DFT results

According to transition-state theory on r2SCAN+rVV10, tricarbonyl(trimethylenemethane)ruthenium adsorbed on α-cristobalite SiO₂(101) surface with 4.9 Cl atoms per nm² (1.63 nm² supercell, gas pressure 10 Pa) (remark: not checked against measurements) has a log10 of the equilibrium site occupancy (fraction of sites) by the intact molecule at 250 °C, neglecting reactions of -9.5.

According to transition-state theory on rev-vdW-DF2//r2SCAN+rVV10, MoO2Cl2 adsorbed on a full inhibitor layer of 1-octanethiol (bound by OctSH + OH* → C8H17S* + H2O; 4.5 per nm²), less one molecule per cell, on a-Al₂O₃ (7.2 OH/nm²) (1.11 nm² supercell, gas pressure 10 Pa) (remark: not checked against measurements; one patch of a glass that a learned potential made; the slab has a lower form; with estimated vibrations) has a log10 of the equilibrium site occupancy (fraction of sites) by the intact molecule at 400 °C, neglecting reactions of -8.9.

According to transition-state theory on optB88-vdW//r2SCAN+rVV10, (cyclopentadienyl)tris(dimethylamido)hafnium adsorbed on a full inhibitor layer of methanethiol (bound by MeSH + OH* → CH3S* + H2O; 3.3 per nm²) on a-HfO₂ (6.7 OH/nm²) (1.19 nm² supercell, gas pressure 10 Pa) (remark: not checked against measurements; one patch of a glass that a learned potential made; with estimated vibrations) has a log10 of the equilibrium site occupancy (fraction of sites) by the intact molecule at 250 °C, neglecting reactions of -4.0.

At the transition-state theory on rev-vdW-DF2//r2SCAN+rVV10 level, benzaldehyde adsorbed on clean ruthenium (0001) surface (1.01 nm² supercell, gas pressure 10 Pa) (remark: this method missed its lab check on desorption) shows a log10 of the equilibrium site occupancy (fraction of sites) by the intact molecule at 250 °C, neglecting reactions of 0.0.